Calculated properties

According to HSE06, In3GaN4 (R-3m) has a calculated largest eigenvalue gap in the neighborhood of the Fermi level of 1.336 eV and a calculated E<sub>LUMO</sub> − E<sub>HOMO</sub> of 1.336 eV. According to PBEsol+DMFT, C40 titanium disilicide has a largest local d moment surviving at long times in the paramagnet of 0.052 Bohr magnetons, a largest instantaneous d-shell magnetic moment of 1.636 Bohr magnetons and a m*/m<sub>band</sub> of 1.094. According to HSE06, neutral Y<sub>Bi</sub> in Bi<sub>4</sub>Y<sub>5</sub>Te (I4/m, no. 87) (supercell size: 30 atoms) has a mean density of states in a window of roughly ±0.4 eV centred on E<sub>F</sub> of 0.385 states/eV per atom. According to PBEsol, Ti6ZnGa (Pm-3) has a mean density of states in a window of roughly ±0.4 eV centred on E<sub>F</sub> of 1.124 states/eV per atom. According to WC, In<sub>2</sub>SrP<sub>2</sub> (11-20) (R-3m, no. 166) (8.2 Å thick) has an electron affinity (EA) of 2.85 eV. At the r2SCAN level, neutral In<sub>Au</sub> in SnInAu (F-43m, no. 216) (supercell size: 24 atoms) (remark: doubtful) shows a mean density of states in a window of roughly ±0.4 eV centred on E<sub>F</sub> of 0.348 states/eV per atom. According to HSE06, neutral V<sub>P</sub> in Pd<sub>8</sub>BaP<sub>2</sub> (C2/m, no. 12) (supercell size: 33 atoms) has a mean density of states in a window of roughly ±0.4 eV centred on E<sub>F</sub> of 0.348 states/eV per atom. At the r2SCAN level, neutral Zn<sub>i</sub> in Zn<sub>4</sub>Mg<sub>2</sub>S<sub>3</sub>Se<sub>3</sub> (Pm, no. 6) (supercell size: 24 atoms) shows a calculated largest eigenvalue gap in the neighborhood of the Fermi level of 0.887 eV and a calculated E<sub>LUMO</sub> − E<sub>HOMO</sub> of 0.674 eV. At the HSE06 level, ordered MgS<sub>0.5</sub>Te<sub>0.5</sub> (11-20) (R3m, no. 160) (8.5 Å thick) shows a calculated band-gap energy of 3.25 eV. At the HSE06 level, Pt<sub>Co</sub> (next to 4 Co, 4 Ru and 4 Ta) in Co<sub>3</sub>Ru<sub>3</sub>Ta<sub>2</sub> (P-4m2, no. 115) (substituted fraction x = 1/12) shows an energy of substitution of -1.89 eV. At the r2SCAN level, Te<sub>Br</sub> in VCs<sub>2</sub>Br<sub>6</sub> (Fm-3m, no. 225) (substituted fraction x = 1/24) shows a total magnetic moment per cell of 3 Bohr magnetons. According to PBEsol, HfZr2Fe6Al3 (Immm) has a mean density of states in a window of roughly ±0.4 eV centred on E<sub>F</sub> of 1.016 states/eV per atom, a spin polarization near the Fermi level of -46.38 %, a shear modulus (VRH average) of 98.66 GPa, a Hill Young's modulus E<sub>H</sub> of 250.5 GPa, a maximum phonon frequency at Γ (simulation cell) of 329.4 1/cm and a maximum spin magnetic moment on a single atom of 0.506 Bohr magnetons. At the MS-B86bl level, PtHf<sub>6</sub>P<sub>2</sub> (P-62m, no. 189) (remark: doubtful: it includes the strain energy of another functional's geometry) shows an E<sub>form</sub> of -0.89 eV atom⁻¹. At the PBEsol level, F<sub>O</sub> (site 4 of 7) in ZrNa<sub>2</sub>Ge<sub>2</sub>O<sub>7</sub> (P-1, no. 2) (substituted fraction x = 1/14) shows a total magnetic moment per cell of 1 Bohr magnetons. According to HSE06, the (010) surface of Sc2S3 (C2/c) (21.7 Å film) has a calculated direct band gap of 2.152 eV. As measured, bulk Sc2S3 (Fddd) has a band gap of 2.78 eV. According to r2SCAN, IrYCa (F-43m, no. 216) has an E<sub>form</sub> of -0.55 eV atom⁻¹.